## reduced-density amorphous InGaZnO4 (ρ = 5.24 g cm⁻³), Ga atom (bonded to 4 O; 3.43 Å from the defect) at an O vacancy (charge +2; the missing O was bonded to 1 Ga and 2 Zn; nearest metals Zn at 2.1 Å, Zn at 3.1 Å, Zn at 3.3 Å, Zn at 3.4 Å and In at 3.4 Å)
r²SCAN results
remark: such values missed their lab check; a learned potential made the glass; includes a lasting rearrangement of the glass
⁷¹Ga QCC (C_Q): -8.2 MHz
electric field gradient asymmetry parameter: 0.83